Calculated properties

With DFT (LDA), we obtain for a 4-layer stack of H-MoTe2 in AbA BcB CaC BcB stacking (sites lettered from the bottom, anions in capitals) (remark: not checked against measurements) a spacing between the facing atomic planes of layers 1 and 2 (from the bottom) of 3.332 Å, a spacing between the facing atomic planes of layers 2 and 3 (from the bottom) of 3.340 Å and a spacing between the facing atomic planes of layers 3 and 4 (from the bottom) of 3.332 Å.

With optB86b-vdW, we obtain for a stack of α-In2Se3 (fourfold side down), α-In2Se3 (fourfold side up) and α-In2Se3 (fourfold side down) (bottom to top) in AbBcA CaBbC AbBcA stacking (stacking order: bottom → top, anions: uppercase) (remark: not checked against measurements) a spacing between the facing atomic planes of layers 1 and 2 (from the bottom) of 3.010 Å and a spacing between the facing atomic planes of layers 2 and 3 (from the bottom) of 2.960 Å.

Calculations on a 5-layer-thick WS2 film stacked AbA-BaB-AcA-CbC-BcB (stacking order: bottom → top, anions: uppercase) with DFT (LDA) (remark: not checked against measurements) yield a spacing between the facing atomic planes of layers 1 and 2 (from the bottom) of 2.948 Å, a spacing between the facing atomic planes of layers 2 and 3 (from the bottom) of 2.941 Å, a spacing between the facing atomic planes of layers 3 and 4 (from the bottom) of 2.940 Å and a spacing between the facing atomic planes of layers 4 and 5 (from the bottom) of 2.947 Å.

With optB86b-vdW, we obtain for a 5-layer stack of BN in Ab Ba Ab Ba Ab stacking (stacking order: bottom → top, anions: uppercase) (remark: not checked against measurements) a spacing between the facing atomic planes of layers 1 and 2 (from the bottom) of 3.270 Å, a spacing between the facing atomic planes of layers 2 and 3 (from the bottom) of 3.259 Å, a spacing between the facing atomic planes of layers 3 and 4 (from the bottom) of 3.259 Å and a spacing between the facing atomic planes of layers 4 and 5 (from the bottom) of 3.270 Å.

With optB86b-vdW, we obtain for a 5-layer stack of MoS2 in AbA BcB AbA BaB CbC stacking (sites lettered from the bottom, anions in capitals) (remark: not checked against measurements) a spacing between the facing atomic planes of layers 1 and 2 (from the bottom) of 3.037 Å, a spacing between the facing atomic planes of layers 2 and 3 (from the bottom) of 3.037 Å, a spacing between the facing atomic planes of layers 3 and 4 (from the bottom) of 3.059 Å and a spacing between the facing atomic planes of layers 4 and 5 (from the bottom) of 3.037 Å.

With rev-vdW-DF2, we obtain for a 5-layer stack of WSe2 in AbA BcB CaC BcB CbC stacking (stacking order: bottom → top, anions: uppercase) (remark: not checked against measurements) a spacing between the facing atomic planes of layers 1 and 2 (from the bottom) of 3.184 Å, a spacing between the facing atomic planes of layers 2 and 3 (from the bottom) of 3.185 Å, a spacing between the facing atomic planes of layers 3 and 4 (from the bottom) of 3.186 Å and a spacing between the facing atomic planes of layers 4 and 5 (from the bottom) of 3.177 Å.

With rev-vdW-DF2, we obtain for a 5-layer stack of InSe in AbbA BccB AbbA BccB AbbA stacking (stacking order: bottom → top, anions: uppercase) (remark: not checked against measurements) a spacing between the facing atomic planes of layers 1 and 2 (from the bottom) of 3.011 Å, a spacing between the facing atomic planes of layers 2 and 3 (from the bottom) of 3.007 Å, a spacing between the facing atomic planes of layers 3 and 4 (from the bottom) of 3.007 Å and a spacing between the facing atomic planes of layers 4 and 5 (from the bottom) of 3.011 Å.

With r2SCAN+rVV10, we obtain for a stack of α-In2Se3-type In2S3 (fourfold side up), α-In2Se3-type In2S3 (fourfold side up) and α-In2Se3-type In2S3 (fourfold side down) (bottom to top) in AcBbA BaCcB CaAbC stacking (sites lettered from the bottom, anions in capitals) (remark: not checked against measurements; rough, as the gap is nearly or fully closed) a spacing between the facing atomic planes of layers 1 and 2 (from the bottom) of 3.030 Å and a spacing between the facing atomic planes of layers 2 and 3 (from the bottom) of 3.023 Å.